{"compound": "Au5In3", "space_group": "No. 63", "method": "DFT-r2SCAN", "formation energy [eV per atom]": -0.18}